IrCoGe2 (Fm-3m), Si substituting for Ge, 1 in 16 by PBEsol (remark: doubtful: the average over energy may be far from the value at the Fermi level itself, and can even change the other way) → density of states N(E) averaged over approximately E_F ± 0.4 eV 0.646 states/eV per atom, spin polarization near the Fermi level -29.17 %
Ag2CaSi2 (I4/mmm), V_{Ca}×, 25-atom supercell by PBEsol → density of states N(E) averaged over approximately E_F ± 0.4 eV 0.364 states/eV per atom
Pt2Co7Fe5 (C2/m) by HSE06 → density of states N(E) averaged over approximately E_F ± 0.4 eV 0.339 states/eV per atom, spin polarization near the Fermi level -34.01 %, highest spin magnetic moment among all atomic sites 3.329 μ_B
AgAu9Mg2 (P4/mmm), Cd_{Mg}, 1/4 substitution by PBEsol → density of states N(E) averaged over approximately E_F ± 0.4 eV 0.293 states/eV per atom
LaCu3 (P63/mmc) by r²SCAN → density of states N(E) averaged over approximately E_F ± 0.4 eV 0.568 states/eV per atom
Mo4N3 (Imm2), O_{N} (site 2 of 2), dopant: O, 6.67% by MS-B86bl → density of states N(E) averaged over approximately E_F ± 0.4 eV 0.435 states/eV per atom
NiLa2N2 (I4/mmm), V_{Ni}×, 25-atom supercell by r²SCAN → density of states N(E) averaged over approximately E_F ± 0.4 eV 0.375 states/eV per atom
In5CP4 (I4/m) by vdW-DF-cx → density of states N(E) averaged over approximately E_F ± 0.4 eV 0.513 states/eV per atom